Simulation summary

- tetragonal scheelite BiVO4 (I41/a): r²SCAN lattice constant a 5.130 Å, lattice constant c 11.62 Å, density 7.037 g/cm³, mean distance to the nearest neighbour 1.846 Å, shortest distance between two atoms 1.729 Å [experiment: a = 5.147, c = 11.722 Å (tetragonal scheelite type); BiVO4 (pucherite, Pbcn): density 6.69 g/cm³]
- monoclinic GeSi<sub>2</sub>N<sub>4</sub> (Pm, No. 6): PBEsol lattice constant a 7.742 Å, lattice constant b 2.968 Å, lattice constant c 7.768 Å
- monoclinic AgIn (Pm, No. 6): r²SCAN lattice constant a 5.475 Å, lattice constant b 4.696 Å, lattice constant c 8.406 Å, β of the conventional cell 104.2 °
- orthorhombic Pd<sub>3</sub>Ni<sub>4</sub>Ge<sub>4</sub>Si (Fmm2, No. 42), zinc incorporated on the palladium sublattice (site 1 of 2), 1/6 substitution: r²SCAN lattice constant a 7.530 Å, lattice constant b 7.543 Å, lattice constant c 11.70 Å, mean distance from the doped site to its 9 nearest neighbours 2.627 Å, change in volume per atom 0.762 %
- cubic CsSbO<sub>3</sub> (Pm-3m, No. 221): r²SCAN lattice constant a 4.133 Å
- HfTa3C4 (R-3m), under +3% of biaxial strain in the (111) plane: PBE lattice constant a 6.574 Å, lattice constant c 7.664 Å
- orthorhombic CaCu<sub>2</sub>O<sub>3</sub> (Pmmn, No. 59), lithium incorporated on the copper sublattice, 1/8 substitution: PBE lattice constant a 4.144 Å, lattice constant b 10.13 Å, lattice constant c 3.634 Å, mean distance from the doped site to its 4 nearest neighbours 2.083 Å, change in volume per atom -0.963 %
- monoclinic Na<sub>2</sub>Ga<sub>2</sub>Se<sub>3</sub> (C2/m, No. 12), chlorine incorporated on the selenium sublattice (site 1 of 2), 1/12 substitution: PBE lattice constant a 7.013 Å, lattice constant b 12.19 Å, lattice constant c 8.653 Å, mean distance from the doped site to its 2 nearest neighbours 2.615 Å, change in volume per atom 1.384 %
- phi-AgIn2 (I4/mcm), Cd substituting for In, 6.25% Cd: r²SCAN lattice constant a 6.841 Å, lattice constant c 5.750 Å, mean distance from the doped site to its 15 nearest neighbours 3.357 Å, change in volume per atom -0.310 %
- Mn2AlB2 MAB phase (Cmmm), Mo substituting for Mn, 1 in 10: PBEsol lattice constant a 2.888 Å, lattice constant b 11.05 Å, lattice constant c 2.848 Å, mean distance from the doped site to its 6 nearest neighbours 2.220 Å, change in volume per atom 2.972 %
- InAlCTe (R3m): PBEsol lattice constant a 3.863 Å, lattice constant c 20.52 Å
- MgNiTe4 (P21/c): PBEsol lattice constant a 6.669 Å, lattice constant b 6.656 Å, lattice constant c 6.690 Å, density 6.637 g/cm³, mean distance to the nearest neighbour 2.630 Å, β of the conventional cell 90.68 °
- rhombohedral Ge<sub>3</sub>Sb<sub>2</sub>Se<sub>6</sub> (R3m, No. 160), silicon incorporated on the antimony sublattice (site 2 of 2), doped with 25% silicon: rVV10 lattice constant a 3.987 Å, lattice constant c 61.35 Å, mean distance from the doped site to its 6 nearest neighbours 2.775 Å, change in volume per atom -3.126 %
- tetragonal dizirconium silicide (I4/mcm, No. 140): PBEsol lattice constant a 6.548 Å, lattice constant c 5.265 Å [experiment: a = 6.609, c = 5.298 Å (C16)]
- monoclinic Sc<sub>3</sub>In<sub>2</sub>N<sub>5</sub> (C2/m, No. 12): PBEsol lattice constant a 10.58 Å, lattice constant b 3.232 Å, lattice constant c 7.884 Å, density 6.139 g/cm³, mean distance to the nearest neighbour 2.235 Å, β of the conventional cell 119.4 °
- Hf3ZrN4 (I4/mmm): PBE lattice constant a 4.557 Å, lattice constant c 9.107 Å